Computed values

r2SCAN+rVV10 predicts that the coincidence interface of Ir(111) with N-terminated TiN(111) (16:13 supercell match, relative rotation 13.9°, with the strain (0.8% and 0.8%) applied to TiN) (remark: not checked against measurements; an idealized interface) has a W_sep for cleavage within the Ir, interfacial Ir layer left on the interface of 5.56 J m-2.
harmonic transition-state theory on rev-vdW-DF2 predicts that TaCl₅* + AlH₂* → TaCl₄* + AlH₂Cl* on Al₃Ta(110) (Al termination) (remark: this method missed its lab check on barriers) has a log10 of the site-normalized forward rate constant in s⁻¹ at unit coverages, 200 °C of 11.4, a log10 of the site-normalized forward rate constant in s⁻¹ at unit coverages, 300 °C of 11.6 and a log10 of the site-normalized forward rate constant in s⁻¹ at unit coverages, 400 °C of 11.7.
scalar-relativistic Hartree-Fock predicts that an isolated pair of neutral Mo and Lu atoms (lowest electronic state found, head-on collision, by centre-of-mass energy) (remark: not checked against measurements) has a distance of closest approach at 3000 eV of 0.518 Å.
HSE06 gives the point defect In_Si in β-Si₃N₄ (P6₃/m, #176) (net charge -3, off-centre In in the optimised geometry, akin to an interstitial with an adjacent vacancy) (remark: its small supercell probably lowers the symmetry) a shortest In–N distance among the neighbors of In and of its initial site of 2.19 Å, a k_stretch(In–N) for the N closest to In among those adjacent to it or to its initial site of 6.5 eV/Å², an In–N distance for the 2nd to 3rd nearest N atoms among the neighbors of In and of its initial site of 2.29 Å, an In–N stretching force constant for the 2nd to 3rd nearest N atoms among the neighbors of In and of its initial site of 3.4 eV/Å², an interatomic distance between In and the 4th nearest of the nitrogen atoms neighboring it or its starting position of 3.74 Å and a longitudinal spring constant between indium and its 4th nearest nitrogen atom among the neighbors of its relaxed and initial positions of -0.5 eV/Å².
r2SCAN predicts that Si on Hf's site next to interstitial H in HfSiO4 (I41/amd) (charge -1, C1 symmetry, local vibrational mode: the highest of 4, mainly a stretch of Si-H) has a vibrational frequency in the harmonic approximation of 2730 1/cm, a harmonic wavenumber with deuterium substituted for the hydrogen atom of the defect of 1966 1/cm and a harmonic frequency with the defect's ²⁸Si replaced by ³⁰Si of 2727 1/cm.
PBEsol on r2SCAN+rVV10 geometries gives an isolated slab with 6 metal-atom layers built from bulk ferroelectric Pca21 HfO₂ in the (001) orientation (polar c axis, 1×2 supercell, 2 OH⁻ adsorbed on the positive surface and as many H⁺ on the negative, 1 Mg substituting for Hf and 1 O vacancy, all per 52 Å² cell, dopants in the central layers) (remark: not checked against measurements; the doped film is only metastable; sensitive to the arrangement of H; its sign can depend on which middle layer the dopants took) a change in vacuum-level discontinuity on dopant incorporation (surface with positive polarization charge minus surface with negative polarization charge) of -0.02 eV.
r2SCAN-D4//ωB97X-D3(BJ) gives the gas-phase negative-ion formation process BiH + e⁻ → H⁻ + Bi (remark: not checked against measurements) a thermochemical threshold Eth(0 K) of 1.54 eV.
HSE06 gives substitutional F on the O site in amorphous Ga-Zn-O (Ga:Zn = 1:5) (site: O, original coordination: 4 Zn (1.82, 2.05, 2.12, 2.18 Å)) (remark: a learned potential made the glass; not checked against measurements; one site in one model) a ΔE for filling V_O with ½F₂ (q = 0 → +1, EF = E_CBM, negative if favorable) of -3.82 eV and a ΔE for filling V_O with ½F₂ (q = +2 → +1, EF = E_CBM, negative if favorable) of -4.33 eV.